DFT results

## (101)-oriented α-cristobalite SiO2 with a single-silanol surface concentration of 4.9 × 10¹⁴ cm⁻², C atom (in C9H24N3Zr; bonded to 3 H and N; 3.3 Å above the adsorbate-free surface's top heavy atom) of the adsorbed product of the step O-H* + Zr(NEtMe)4 → O-Zr(NEtMe)3* + HNEtMe, 0.61 nm⁻² coverage
HSE06 ΔSCF on r2SCAN+rVV10 geometries results
remark: its lab check passed, but had no case like this; the product may have lower forms
C 1s BE (vs. E_vac of the adsorbate-free surface, one-point calibration to experiment): 291.07 eV

## reaction MoOCl4* + Si* → MoOCl3* + SiCl* on Si-terminated Mo5Si3(110)
rev-vdW-DF2 results
d(Mo–Cl) at the transition state for the bond being cleaved: 3.04 Å
forming Cl-Si bond distance at the TS: 2.20 Å
TS imaginary mode frequency with a frozen slab (absolute value): 96 cm⁻¹
Bader charge on the adsorbate in the transition state (net): -1.74 e
ZPE correction to the forward barrier: -0.02 eV

## adsorbate-free Co(0001), Al atom (in CH3Al; bonded to C, and to 3 Co of the surface) of reacted AlMe2Cl (split into CH3Al (on Co), CH3 (on Co) and Cl (on Co)), 1.19 nm⁻² coverage
PBEsol ΔSCF on r2SCAN+rVV10 geometries results
remark: its lab check passed, but had no case like this; its calibration, in a metal, may not carry over; other products may be lower
Al 2p3/2 BE (vs. EF, one-point calibration to experiment): 72.54 eV

## β-Si3N4(0001) with 6.0 OH/nm² and 6.0 NH/nm², Mo(C6H6)2 adsorbed, 1.50 nm² supercell
transition-state theory on optB88-vdW//r2SCAN+rVV10 results
remark: not checked against measurements; a structure isn't fully relaxed; the slab has a lower form
Arrhenius activation energy of molecular desorption at 250 °C: 0.67 eV
log10 k_des (k_des in s⁻¹) for desorption of the intact molecule at 150 °C: 8.6
log10 k_des (k_des in s⁻¹) for desorption of the intact molecule at 250 °C: 10.2
log10 k_des (k_des in s⁻¹) for desorption of the intact molecule at 350 °C: 11.2
log10 k_des (k_des in s⁻¹) for desorption of the intact molecule at 450 °C: 11.9

## aqueous C6H14NO3⁻ ion, singlet, protonated at alcohol O ×2; ligand, in any protonation state: triethanolamine
ωB97M-V/SMD//B3LYP-D4 with no outer waters results
most negative donor atom charge (IAO): -0.83 e
charge of the most positive hydrogen atom in the intrinsic atomic orbital basis: 0.353 e

## interstitial Co solute atom in organically modified silicate glass (SiCOH) with two methyl groups to every three Si, q = 0, mean over supercells
r2SCAN+rVV10 on r2SCAN geometries results
remark: not checked against measurements; the glass is a bond-switching model; charge or spin leaves the guest in some cells; an electronic state is unsure; a lower path may be missing; a saddle is unconfirmed
overall barrier to travel 10 Å from the most stable position: 1.98 eV

## BC adsorbed on Ni/Si-terminated NiSi(111)
rev-vdW-DF2 results
shortest interfacial B–Si bond, adsorbate B to surface Si: 2.01 Å
shortest interfacial B–Ni bond, adsorbate B to surface Ni: 2.28 Å
shortest interfacial C–Si bond, adsorbate C to surface Si: 1.83 Å
shortest interfacial C–Ni bond, adsorbate C to surface Ni: 2.10 Å
B–C bond length in the adsorbate: 1.52 Å

## a-TiO2 with a surface OH coverage of 4.1 per nm², reaction HfCp2Me2 → Hf(C5H5)2Me* + Me* (HfCp2Me2 = bis(cyclopentadienyl)dimethylhafnium), in-plane cell area 1.46 nm², pressure of the gas 10 Pa
transition-state theory on rev-vdW-DF2//r2SCAN+rVV10 results
remark: this method missed its lab check on sticking probabilities; a lower path may exist; one patch of a glass that a learned potential made; the product can fall back, so it assumes a further step that takes 1 s; with estimated vibrations
log₁₀ of the net reaction rate per surface site (s⁻¹) at 150 °C, side reactions ignored: -1.8
log₁₀ of the net reaction rate per surface site (s⁻¹) at 250 °C, side reactions ignored: -4.5
log₁₀ of the net reaction rate per surface site (s⁻¹) at 350 °C, side reactions ignored: -6.4
log₁₀ of the net reaction rate per surface site (s⁻¹) at 450 °C, side reactions ignored: -7.7

## scission of surface-bound CH3NH2 into surface-bound CH3 and NH2 on the Al/Ni termination of NiAl(110)
r2SCAN+rVV10//rev-vdW-DF2 results
remark: not checked against measurements
ΔE of reaction with adsorbates at infinite separation: 0.24 eV

## InGaZnO4 (P2/m), vacancy-tungsten pair (V(Ga)–W(In)), Ga and Zn ordered in rows, charge +2, spin 1, on the In site with 6 O at a mean 2.19 Å, about C1 symmetry, nucleus: In with 6 O at 2.11 to 2.29 Å, 4.99 Å from the atom with the most spin
HSE06 results
¹¹⁵In nuclear quadrupole coupling constant: 214 MHz
electric field gradient asymmetry parameter: 0.71
integrated spin magnetization in the atom's Voronoi volume: -0.001 electrons
p-orbital spin population in the atom's PAW sphere: -0.001 electrons

## atomic Cl adsorbed on Si(100)-(2×1), with one Br on each dimer atom, adsorbate density 0.85 nm^-2
RPBE-D3//r2SCAN+rVV10 results
remark: not checked against measurements
adsorbate binding energy Eb (more negative = stronger binding): -1.18 eV
adsorption energy with respect to 1/2 Cl2(g): 0.11 eV

## layer of CH3 adsorbates on the mixed Sc–Si termination of ScSi(010) (axis convention c < a < b), surface cell area 1.16 nm²
RPBE//rev-vdW-DF2 results
remark: not checked against measurements; the surface itself rearranges
mean adsorption energy per adsorbate at 10.3 per nm² (negative values mean binding): -1.06 eV
mean adsorption energy per adsorbate at 11.2 per nm² (negative values mean binding): -0.88 eV

## monoclinic HfO2 (P21/c), Ti on Hf's site, net spin 0 μB at charge 0 and 1 μB at charge -1
HSE06 results
remark: such values missed their lab check
reorganization energy in charge state 0, from the optimized geometry of charge state -1: 1.01 eV
Huang–Rhys factor S for relaxation in charge state 0 from the geometry of charge state -1: 17
effective vibrational quantum ħΩ at charge 0 along the generalized coordinate Q between charge states 0 and -1: 52 meV
reorganization energy in charge state -1, from the optimized geometry of charge state 0: 1.04 eV
Huang–Rhys factor S for relaxation in charge state -1 from the geometry of charge state 0: 19
effective vibrational quantum ħΩ at charge -1 along the generalized coordinate Q between charge states 0 and -1: 50 meV

## amorphous Al2O3 with 7.2 OH per nm², reaction C4H10O3P* + H* → C4H10 + HO3P* at a full inhibitor layer of butylphosphonic acid (bound by BuPO3H2 + OH* → PC4H10O3* + H2O; 5.4 per nm²), 1.11 nm² cell
transition-state theory on optB88-vdW//r2SCAN+rVV10 results
remark: r2SCAN+rVV10 missed its lab check on layers' densities and losses; a higher saddle may lie on the way; one patch of a glass that a learned potential made; other bonds change too; the slab has a lower form; with estimated vibrations
common logarithm of the forward-reaction rate coefficient in s⁻¹ at 250 °C: -18.8

## Ni2Si (Pnma), random distribution of nickel vacancies, concentration 5% on the nickel sublattice, 3.1 per 100 sites overall
PBEsol results
density of states at the Fermi level: 0.46 states/(eV atom)

## 3C-SiC, chromium-on-carbon substitution
r2SCAN with HSE06 band edges results
remark: less sure for a partly filled d or f shell; an unsure finite-size correction; this method missed its lab check
transition level ε(3+/2+) measured from the VBM: 0.31 eV
transition level ε(3+/2+) measured down from the CBM: 1.91 eV

## a shorted capacitor of wurtzite Al0.75Sc0.25N (0001) between B-ended TiB2(0001) electrodes, 8 cation planes thick, ordered alloy with zigzag chains of the rarer cation, AlB2-type TiB2 strained to fit the film, abrupt single-domain model
r2SCAN+rVV10 results
remark: the same calculation in HSE06 missed its lab check; the electrode is strained by up to 6.8%
Schottky barrier for electrons ΦBn (P away from the contact): 1.34 eV
electron Schottky barrier height with polarization pointing toward the interface: 2.66 eV
hole Schottky barrier height with polarization pointing away from the interface: 2.95 eV
hole injection barrier at the electrode to which the polarization points: 1.63 eV

## Al atom dissolved interstitially in amorphous GeO2, EF − E_VBM = Eg/2
DD-PBE0 on r2SCAN geometries results
remark: not checked against measurements; a learned potential made the glass
equilibrium charge state: 1 e

## wurtzite-structure GaN with 50% of its cation sites occupied by Sc, uniform switching path through layered-hexagonal, (0001) film, ε_biax = +1%, one quasirandom Ga24Sc24N48 cell
PBEsol results
spontaneous polarisation along c, taken as half the switched charge: 92.1 μC/cm²

## unsupported (001) nanosheet comprising 6 cationic layers of orthorhombic Pca21-Hf0.5Zr0.5O2, polar axis c, Hf and Zr in alternate planes, 1×2 cell, with 2 × (OH⁻ added on the positive face and H⁺ added on the negative face), doped with 2 N for O and 1 O vacancy per 53 Å² cell, dopants in the outermost cation layer at the polarization's positive face
r2SCAN+rVV10 results
remark: not checked against measurements; includes a lasting rearrangement of the host; sensitive to the arrangement of H; the k-mesh can miss a band edge
ionization energy I at the face with positive polarization charge: 6.90 eV
ionization energy of the negative polar surface: 5.57 eV
Eea (positively polarised face): 3.15 eV
EA (negative polar face): 1.82 eV
calculated bandgap energy (counting any surface states): 3.75 eV

## Si2N2O (Cmc21), interstitial ruthenium (Ru(i)) diffusion, path: the lowest for long-range travel along one line, charge +1
r2SCAN results
remark: not checked against measurements
activation barrier for hopping: 0.61 eV

## amorphous In-Ga-Zn oxide (In:Ga:Zn = 2:1:3), O atom (bonded to 2 Ga and 1 Zn at 1.85 to 1.91 Å), defect-free, quenched sample 1
r2SCAN with semicore states results
remark: such values missed their lab check; a learned potential made the glass
¹⁷O C_Q: 4.93 MHz

## α-Ti (P63/mmc)
RPBE + Boltzmann transport results
remark: the lattice has imaginary phonons at 295 K in one or more functionals; the mean free path is too short for Boltzmann transport to be reliable
EMFP at 295 K, ∥ a (ρλ product / phonon-limited resistivity): 2.84 nm
phonon-limited electron mean free path at 295 K along the c axis, calculated as ρλ divided by the phonon-limited resistivity: 2.29 nm
current-weighted average electronic mean free path in the a direction at 295 K: 3.12 nm
current-weighted average electronic mean free path in the c direction at 295 K: 2.74 nm

## GaN (wurtzite), Zn content 8.33% and Si content 8.33% of cation sites, (0001) film, equibiaxial strain -2%, one SQS realization (Ga40Zn4Si4N48), single polarization domain
r2SCAN results
remark: not checked against measurements
e33: 0.45 C/m²
e31: -0.63 C/m²
e15: -0.38 C/m²
effective thin-film piezoelectric coefficient e31,f: -0.74 C/m²